Computed values

Q: What does r²SCAN give for La3Te4O10Cl5 [P-1]?
A: The average Bader volume of La is 19.0 Å^3, the average Bader volume of Te is 19.2 Å^3, the average Bader volume of Cl is 30.4 Å^3 and the average Bader volume of O is 14.7 Å^3.

Q: What does r2SCAN+rVV10 give for Cs2SnBr4Cl2 [C2/m]?
A: The cesium electric field gradient (Vzz) is 2.69 ×10²¹ V/m², the asymmetry parameter η of the Cs EFG tensor is 0.52, the magnitude of e²qQ/h at the Cs site is 0.223 MHz, the highest ν_NQR(Cs) is 0.046 MHz, the tin electric field gradient (Vzz) is 0.43 ×10²¹ V/m² and the asymmetry parameter η of the Sn EFG tensor is 0.79.

Task: estimate the r2SCAN + SOC result for Zn2As2O7 [C2/c].
Answer: spin splitting of the valence band 0.00 meV, valence-band spin-splitting constant 0.00 eV Å, conduction band spin-splitting energy 0.00 meV and spin-splitting parameter α of the conduction band 0.00 eV Å

Q: What does r2SCAN+rVV10 shifted to the HSE06 gap give for TlPuCl5 [C2/c]?
A: The 589 nm refractive index along an indicatrix axis inclined at 25° to a is 1.99, the refractive index (589 nm, 50° from c) is 2.09 and the refractive index nb at 589 nm is 2.11.

Q: What does r²SCAN give for LaRh3Ge2 [P6/mmm]?
A: The unscreened intraband plasma energy is 4.51 eV, the smallest principal value of unscreened ħω_p is 2.69 eV, the lowest plasmon excitation energy is 14.24 eV, the solar absorptance αs (opaque) is 41 %, the light transmittance τv of a 10 nm layer is 27 % and the hyperbolic bandwidth is 0.00 eV.

Q: What does r²SCAN give for Bi2CuIrO6 [P21/c]?
A: The volume scaling exponent of the magnetic moment is 1.33 and the hydrostatic bulk modulus is 90.2 GPa.

Q: What does r²SCAN give for Rb5KAu6 [Immm]?
A: The theoretical smallest direct gap is 1.07 eV and the theoretical fundamental gap including spin–orbit effects is 0.37 eV.

Task: estimate the HSE result for VCoGe [Pnma].
Answer: theoretical energy gap 0.38 eV

Task: estimate the r2SCAN+U+rVV10 result for Rb2KCu2Cl7 [I4/mmm].
Answer: rubidium electric field gradient (Vzz) -0.39 ×10²¹ V/m², asymmetry parameter η of the Rb EFG tensor 0.00, magnitude of e²qQ/h at the Rb site 1.27 MHz, highest ν_NQR(Rb) 0.636 MHz, potassium electric field gradient (Vzz) -0.03 ×10²¹ V/m² and copper electric field gradient (Vzz) 9.46 ×10²¹ V/m²

Q: What does r²SCAN give for Ba4SrMg [P4/mmm]?
A: The Mg local moment is 0.14 μ_B.

Q: What does r2SCAN+U+rVV10 shifted to the HSE06 gap give for C8H18Cl3FeN2O6 [C2]?
A: The E_onset (direct absorption, α = 1/μm) is 3.61 eV, the theoretical excess of the optical onset over the energy gap is 0.20 eV, the E_onset (direct absorption, α = 10/μm) is 4.27 eV, the absorption coefficient at 589 nm from direct transitions is 0.00 per μm and the ideal solar cell efficiency for a 0.5 μm thick absorber with direct absorption only is 0.8 %.

Q: What does r2SCAN+U give for LiInUCl6 [P-31c]?
A: The hole effective mass mh* in the (001) plane is 1.3 m₀ and the hole effective mass along [001] is 1.7 m₀.

Q: What does HSE give for CaBi2Se4 [Cmcm]?
A: The theoretical energy gap is 1.30 eV.

Q: What does r²SCAN give for Y5Ir3 [P63/mcm]?
A: The product of resistivity and electron mean free path along the least favourable axis is 36.6 ×10⁻¹⁶ Ω m².

Task: estimate the r²SCAN result for Sc2SnP [Cmcm].
Answer: tin electric field gradient (Vzz) -15.2 ×10²¹ V/m², asymmetry parameter η of the Sn EFG tensor 0.98, phosphorus electric field gradient (Vzz) -3.77 ×10²¹ V/m² and asymmetry parameter η of the P EFG tensor 0.01

Q: What does r²SCAN give for MnFe2 [I41/amd]?
A: The average Bader volume of Mn is 12.5 Å^3 and the average Bader volume of Fe is 13.0 Å^3.

Q: What does r2SCAN+U give for NiSc2TiO6 [R3]?
A: The shear elastic modulus is 84.7 GPa, the elastic modulus is 221 GPa, the Poisson's ratio σ is 0.30, the volumetric mass density is 4.47 g cm⁻³, the hydrostatic bulk modulus is 186 GPa and the universal anisotropy index A^U is 0.09.

Q: What does r²SCAN give for LaYIr2Ga4 [Amm2] (remark: elastically unstable)?
A: The elastic stiffness C44 is -3.9 GPa, the elastic stiffness C55 is 39.3 GPa and the elastic stiffness C66 is 73.3 GPa.

Task: estimate the r²SCAN result for LaCuAuSi2 [I-4m2].
Answer: CIELAB lightness 74, CIE a* -1, CIE b* -3 and colour coordinate C* (CIELAB) 3

Q: What does r²SCAN give for MgCr4S8 [R-3m]?
A: The 3d-projected local density of states at the Fermi level per eV per chromium atom is 0.34 and the 3p-projected local density of states at the Fermi level per eV per sulfur atom is 0.35.

Q: What does r²SCAN give for CaZn4 [I4/mmm]?
A: The CIELAB lightness is 91, the CIE a* is -3, the CIE b* is 9 and the colour coordinate C* (CIELAB) is 10.

Q: What does r²SCAN give for YRu2Ge2B [P4/mmm]?
A: The 4p orbital population per Ge atom (occupied states) is 2.8, the mean energy of the filled germanium 4p states measured from the Fermi level is -4.20 eV, the 2p orbital population per B atom (occupied states) is 2.3 and the mean energy of the filled boron 2p states measured from the Fermi level is -4.70 eV.

Q: What does r²SCAN give for Ba2InV3O11 [P21/c]?
A: The indium electric field gradient (Vzz) is -15.3 ×10²¹ V/m², the asymmetry parameter η of the In EFG tensor is 0.80, the magnitude of e²qQ/h at the In site is 286 MHz and the highest ν_NQR(In) is 45.0 MHz.

Task: estimate the r²SCAN result for Cu2Si2As3P [C2].
Answer: average Bader volume of Cu 14.8 Å^3, average Bader volume of Si 13.1 Å^3, average Bader volume of As 25.4 Å^3 and average Bader volume of P 24.7 Å^3

Q: What does r2SCAN+rVV10 shifted to the HSE06 gap give for TlHgNpBr6 [P312]?
A: The theoretical excess of the optical onset over the energy gap is 0.01 eV, the E_onset (direct absorption, α = 10/μm) is 2.16 eV, the absorption coefficient at 589 nm from direct transitions is 9.3 per μm and the ideal solar cell efficiency for a 0.5 μm thick absorber with direct absorption only is 25.9 %.

Q: What does r²SCAN give for ZrCu6Ga6 [Immm]?
A: The ε2 at 0.5 eV excluding the intraband (Drude) term is 73, the ε2 at 0.75 eV excluding the intraband (Drude) term is 43, the ε2 at 1 eV excluding the intraband (Drude) term is 35, the ε2 at 1.25 eV excluding the intraband (Drude) term is 29, the ε2 at 1.5 eV excluding the intraband (Drude) term is 28 and the ε2 at 2 eV excluding the intraband (Drude) term is 22.

Q: What does r2SCAN+U give for CaZrV2O7 [C2]?
A: The electron DOS effective mass is 2.5 m₀, the effective density of states for electrons at T = 300 K is 9.9e+19 cm^-3, the spacing of the two lowest conduction bands in the spin channel of the CBM is 0.09 eV, the exchange splitting between the conduction band minima of the two spin channels is 0.94 eV, the hole effective mass is 5.0 m₀ and the density of states effective mass of holes is 3.4 m₀.

Q: What does r2SCAN+rVV10 give for C18H18Br2N2 [P21/c]?
A: The effective mass of conduction electrons along a direction inclined 19° to the reciprocal lattice vector a* is 1.1 m₀, the electron effective mass along b is 6.2 m₀ and the electron effective mass in a direction tilted 19 degrees from the c axis is 6.6 m₀.

Q: What does r2SCAN+rVV10 give for BaAg2SiTe2S2 [C2]?
A: The splitting of the top two valence bands is 1.36 eV.

Q: What does r²SCAN give for Ba2Zn2B6O13 [P-1]?
A: The ratio of bulk to shear moduli (K/G) is 2.21, the compressional wave velocity is 5.04 km s⁻¹, the shear-wave speed cs is 2.68 km s⁻¹, the average speed of sound is 2.99 km s⁻¹, the Debye temperature (ΘD) is 387 K and the theoretical minimum κL is 1.1 W/(m K).

Task: estimate the r2SCAN+rVV10 result for CaLa2O2 [I4/mmm].
Answer: heat of formation -2.44 eV atom⁻¹

Task: estimate the r2SCAN+U result for MgCrP2O7 [P-1].
Answer: energy above the convex hull 41 meV/atom and volumetric mass density 3.21 g cm⁻³